Calculations on SrPt2CuGa [I-4m2, #119] with r²SCAN yield a formation energy of -0.7 eV per atom.

Calculations on In substituting for Ge (9-fold site) in LaNi6Ge4 [P-6m2] (1 in 12) with HSE yield a density of states within about 0.4 eV of the Fermi level of 0.428 states/eV per atom.

With BEEF-vdW, we obtain for La2CrO6 [C2/c, #15] (remark: doubtful: it includes the strain energy of another functional's geometry) a formation energy of -2.9 eV per atom.

With rMS-RPBEl, we obtain for La2AgAu [Pmn21, #31] (remark: doubtful: it includes the strain energy of another functional's geometry) a formation energy of -0.6 eV per atom.

With r²SCAN, we obtain for neutral silver on the iodine site in Ba2AgO6I [R-3, #148] (40-atom supercell, referenced to the pure elements) (remark: doubtful) a formation energy of 4.5 eV.

Calculations on a neutral Mg vacancy in Na2MgZrSe4 [P2/m] (32-atom cell) with DD-RSH-CAM yield a calculated gap between filled and empty levels of 0.000 eV, a net spin moment of the cell of 0.000 μB and a largest spin moment on one atom of 0.000 μB.

With r²SCAN, we obtain for a tin-on-indium substitution in Ag4InBi [F-43m, #216] (substituted fraction x = 1/4) (remark: doubtful) a substitution energy of 0.1 eV.

With PBEsol+D3(BJ), we obtain for BeCd2HgTe4 [I-42m, #121] a hole mass (harmonic mean over directions) of 0.150 m_e.

Calculations on the (11-20) face of Ta2NbWC4 [R3m, #160] (d_slab = 4.7 Å) with HSE yield a work function of 4.2 eV.

With r²SCAN, we obtain for the (10-10) surface of CaIrSn [P-62m] (12.4 Å film) a work function of 3.0 eV.

Calculations on a silver-on-titanium substitution in HfTiB4 [I-4m2, #119] (substituted fraction x = 1/9) with DFT-LDA (remark: doubtful: it includes the strain energy of another functional's geometry) yield a substitution energy of 6.7 eV.

With HSE, we obtain for a (110) film of HfTiMnRh (about 9 Å thick, with Co for the outermost Mn) a work function of 4.3 eV.

With GGA-PBEsol, we obtain for a carbon-on-oxygen substitution (1-fold site) in tetragonal PbTiO3 (substituted fraction x = 1/18) a substitution energy of 8.1 eV.

With r²SCAN, we obtain for the (11-20) face of TaMo2CN2 [P-6m2, #187] (d_slab = 4.3 Å) a density of states within about 0.2 eV of the Fermi level of 0.609 states/eV per atom.

Calculations on ThAsS [P4/nmm, #129] with GGA-PBEsol yield a volume of 22 Å³ per atom.

Calculations on a boron-on-silicon substitution in wurtzite-stannite Ag2ZnSiS4 (substituted fraction x = 1/4) with HSE yield a substitution energy of 2.3 eV.

With HSE, we obtain for a neutral vacancy on the hafnium sublattice (5-fold site) in Hf5Pt3 [P63/mcm, #193] (calculated in a cell of 32 atoms) a density of states within about 0.4 eV of the Fermi level of 0.652 states/eV per atom.

Calculations on the (010) surface of Zr2VN3 [Immm] (6.7 Å film) with GGA-PBEsol yield a surface energy of 1.4 J/m².

With B3PW91, we obtain for a neutral Mg interstitial in MgCd2Zn2O5 [Cm] (30-atom cell) a calculated widest gap near the Fermi level of 1.669 eV and a calculated gap between filled and empty levels of 1.669 eV.

With vdW-DF-cx, we obtain for a (10-10) film of MnNi5 (film thickness ca. 7 Å, Miller–Bravais indices {11-20} in the underlying hexagonal lattice) a net magnetic moment of 1.1 μB per atom.

With GGA-PBEsol, we obtain for La2Pd5Zn2 [P4/mmm, #123] a density of states within about 0.4 eV of the Fermi level of 0.432 states/eV per atom.

Calculations on a titanium-on-hafnium substitution in a sheet of HfTaS2Se2 (substituted fraction x = 1/6) with r²SCAN (remark: doubtful) yield a work function of 5.0 eV.

With HSE12, we obtain for N substituting for O in Hf3ZrO [Pm-3m] (25% N) a density of states within about 0.4 eV of the Fermi level of 0.506 states/eV per atom.

Calculations on the (010) face of La3Al4Ge2 [C2/m, #12] (d_slab = 4.3 Å) with GGA-PBEsol yield a mean distance to the nearest neighbour of 2.722 Å, a distance between the film's outermost nuclei of 3.136 Å and a shortest distance between two atoms of 2.601 Å.

Calculations on the (110) face of Sc3RhNi2 [P4/mmm, #123] (d_slab = 6.6 Å) with r²SCAN yield a density of states within about 0.2 eV of the Fermi level of 0.674 states/eV per atom.

Calculations on a boron-on-carbon substitution in HgZnC4N4Se4 [I-4, #82] (substituted fraction x = 1/8) with GGA-PBEsol yield a net spin moment of the cell of 1 μB and a largest spin moment on one atom of 0.190 μB.

With r²SCAN, we obtain for Ag2SiSTe2 [Cmc21, #36] a formation energy of -0.2 eV per atom.

With DFT-LDA, we obtain for ZrTe2 [R-3m, #166] a volume of 30 Å³ per atom.

Calculations on AgSn2Bi [P21/m, #11] with GGA-PBEsol yield an elastic Debye temperature of 116.8 K.

With GGA-PBEsol, we obtain for neutral hydrogen at an interstitial site in VAu4 [Fmmm, #69] (calculated in a cell of 30 atoms) a density of states within about 0.4 eV of the Fermi level of 0.620 states/eV per atom, a net spin moment of the cell of 0.061 μB and a largest spin moment on one atom of 1.235 μB.

With DFT-LDA, we obtain for the (11-20) face of SrMg5P4 [P-3m1, #164] (d_slab = 8.4 Å) (remark: doubtful: it includes the strain energy of another functional's geometry) a surface energy of 1.0 J/m².

Calculations on CaY2ZrP4 [P2/m, #10] with r²SCAN yield a density of states within about 0.4 eV of the Fermi level of 0.135 states/eV per atom.